With LAK with a full core hole on r2SCAN geometries, we obtain for an O atom (neighbours Ga at 1.87 Å (which has 4 O), Zn at 1.96 Å (4 O), Zn at 2.02 Å (3 O), Zn at 2.26 Å (4 O); 2.62 Å from the defect) at an O vacancy (charge 0; the missing O was bonded to 1 Ga and 2 Zn; nearest metals Ga at 1.5 Å, Zn at 1.5 Å, Zn at 1.8 Å, Ga at 3.1 Å and Zn at 3.2 Å) in Ga-Zn-O in the amorphous phase (Ga:Zn at. ratio 1:5) (broadening = 1 eV, energy calibrated to expt. ZnO peak) (remark: such values missed their lab check; a learned potential made the glass) an onset energy of the oxygen K-edge NEXAFS spectrum at the 0.25 Mb level of 532.22 eV, a center of gravity of the O K-edge absorption from 528 to 548 eV of 538.65 eV, an O K-edge XANES peak energy (peak 1 of 2) of 533.7 eV and an O K-edge XAS peak position (peak 2 of 2) of 542.2 eV. With r2SCAN+rVV10, we obtain for the reaction Si-O + H2S → Si-SH + H-O of one molecule with one Si-O bond in Si32P4O74 supercell representing PSG with Si/P = 8 (site selected as typical, Si–O distance 1.62 Å, first shell of 4 O for the attacked Si and 2 Si for the leaving O, Si–O–Si = 148°) (remark: this method missed its lab check on reaction energies; the glass is a bond-switching model) an overall reaction energy from the free gas molecule and guest-free glass to the product (negative if downhill) of 1.37 eV. With rev-vdW-DF2, we obtain for Al(CH3)3 adsorbed on Mo(110) precovered with 2.3 (Cp) per nm² (1.75 nm² cell) (remark: an adsorbed state may be short-lived; it may split as it lands) a net charge of the adsorbed species by Bader analysis of -0.31 e, a change in surface work function after adsorption of 0.25 eV and a highest harmonic wavenumber of the adsorbate of 3008 1/cm. With PBEsol on HSE06 geometries, we obtain for a substitutional selenium dopant paired with a substitutional sulfur dopant (Se_{Si}–S_{Si}) in Si (charge +1, spin 1/2, about C3v symmetry, nucleus: Si with 4 Si at 2.35 to 2.36 Å, 3.86 Å from the atom with the most spin, mean of 3 alike) (remark: probably depends on the cell's size; sensitive to the k-mesh; the isotropic part lacks core polarization) a ²⁹Si a_iso of -13.3 MHz and a ²⁹Si anisotropic hyperfine parameter b (with A∥ = a + 2b) of -0.32 MHz. With DFT-r2SCAN, we obtain for the F-43m BP host with carbon incorporated at 1.56% of the boron lattice positions (6.7×10²⁰ cm⁻³) (periodically doped with neutral impurities, r2SCAN cell parameters from before doping, excluding SOC) (remark: not checked against measurements; the Fermi level is uncertain) an EF relative to the CB edge of 0.151 eV. With DFT-r2SCAN, we obtain for an H atom (neighbours Zn at 1.58 Å (which has 3 O); nearest O at 2.62 and 2.66 Å) at interstitial H (charge -1; as H on metal; nearest metals Zn at 1.6 Å, In at 2.6 Å, Zn at 2.7 Å, Ga at 3.1 Å and Zn at 3.1 Å) in amorphous In-Ga-Zn oxide (In:Ga:Zn = 5:1:6) (remark: such values missed their lab check, which had only other elements; a learned potential made the glass; usually not the lowest form at this charge; includes a lasting rearrangement of the glass) a ²H quadrupole coupling C_Q (eQV_zz/h) of 0.061 MHz and an asymmetry ηQ of the quadrupole coupling tensor of 0.14. Calculations on an O atom (neighbours In at 2.06 Å (which has 5 O), Zn at 2.10 Å (4 O), Zn at 2.15 Å (5 O), In at 2.29 Å (5 O); 2.8 Å from the defect) at an O vacancy (charge +2; the missing O was bonded to 2 In and 1 Zn; nearest metals Zn at 2.3 Å, In at 2.5 Å, In at 2.9 Å, Zn at 3.2 Å and In at 3.2 Å) in In-Zn-O in the amorphous phase (In:Zn at. ratio 5:1) with r2SCAN ΔSCF (remark: not checked against measurements; a learned potential made the glass; without the cell's charged background, about 0.2 eV higher per unit of positive charge) yield an oxygen 1s core-level binding energy minus its mean value in the film without defects of 0.22 eV. Calculations on an O atom (bonded to 3 Hf at 2.07 to 2.24 Å; 0.0 Å from the defect's centre; 1.5 Å into the amorphous HfO2 from the interface) at an O dangling bond (backed by three Hf) (charge -1; 1.5 Å into the amorphous HfO2 from the interface) in a stack of HfO2 (amorphous) on MoS2 (monolayer) with HSE06 on HSE06+D3(BJ) geometries (remark: one small model of the interface) yield an O IAO charge (ground state) of -0.82 e.